DFT results

With PBE0-D3(BJ)//ωB97X-D3(BJ), we obtain for the gas-phase dissociative ionization e⁻ + SiF3(NHtBu) → SiF3 + NHtBu⁺ (rearranged) + 2 e⁻ (remark: not checked against measurements) a thermochemical threshold at 0 K of 9.62 eV.
Calculations on the reaction CrOBr3(g) + e⁻ → CrOBr2(g) + Br⁻(g) with B2GP-PLYP-D3(BJ)//ωB97X-D3(BJ) (remark: not checked against measurements; spin-contaminated) yield a thermochemical threshold at 0 K of -1.73 eV.